Simulation summary

an O vacancy with 2 N in place of 2 O beside it near the interface of amorphous HfO2 on amorphous InGaZn4O7, 0.6 Å into the amorphous InGaZn4O7 from interface 1 by hybrid DFT (HSE06) (remark: one site in one model; one charge is only metastable; includes a wider rearrangement of the stack; this method missed its lab check) -> thermodynamic charge-state transition energy (0/-1) measured from the valence band top of amorphous InGaZn4O7 4.59 eV, thermodynamic charge-state transition energy (0/-2) measured from the valence band top of amorphous InGaZn4O7 3.75 eV
near-interface oxygen vacancy in a-Al2O3/a-InGaZn4O7, at a depth of 6.7 Å in amorphous InGaZn4O7 from interface 2, with 1 Ga, 1 In and 1 Zn nearest neighbors by TASK (remark: one site in one model; a metastable level in HSE06; not converged with the cell's size; a lower structure may be missing; the same calculation in HSE06 missed its lab check) -> thermodynamic charge-state transition energy (+2/+1) measured from the valence band top of amorphous InGaZn4O7 1.25 eV